| Compound | Space group | Functional | Result |
|---|---|---|---|
| potassium phosphide K₂P | #166 | r2SCAN + spin-orbit coupling | spin splitting of the valence band 0.00 meV; spin-splitting coefficient αVB 0.00 eV Å; CB spin splitting 0.00 meV; spin-splitting parameter α of the conduction band 0.00 eV Å |
| strontium magnesium nitride SrMg₂N₂ | #164 | r²SCAN | density of states effective mass for electrons 0.51 mₑ; NC (300 K) 9.2e+18 cm⁻³; E_CB2 − E_CB1 2.13 eV; hole effective mass mh* 1.3 mₑ; hole density-of-states effective mass 3.7 mₑ; hole effective density of states (Nv) at room temperature 1.8e+20 cm⁻³ |
| strontium magnesium chloride Sr₂MgCl₆ | #14 | r2SCAN+rVV10 shifted to the HSE06 gap | refractive index at 589 nm at 18° to the c axis 1.75; real part of the refractive index at 589 nm with the electric field 52° off the a axis 1.76; refractive index along the b axis at 589 nm 1.77 |
| SrScS₂F | #123 | r²SCAN | number of 3d electrons per scandium atom in filled states 1.4; centre of gravity of the occupied Sc 3d states with respect to the top of the valence band -3.68 eV; number of 3p electrons per sulfur atom in filled states 5.1; centre of gravity of the occupied S 3p states with respect to the top of the valence band -2.06 eV; number of 2p electrons per fluorine atom in filled states 5.6; centre of gravity of the occupied F 2p states with respect to the top of the valence band -5.92 eV |
| U | #63 | r²SCAN | spectral width of the hyperbolic regime 0.00 eV; average interband dielectric loss factor ε″ over the 800–2500 nm band 84 |
| La4NiCu3 | Pm | r²SCAN | E_f -0.2 eV/atom |
| zinc hafnium nitride ZnHfN₂ | #166 | r²SCAN | mn* parallel to the (001) plane 0.61 mₑ; electron effective mass along [001] 0.58 mₑ |
| Na₃OsO₄(OH)₂ | #11 | r²SCAN | net magnetic moment μ 0.0 μB/atom |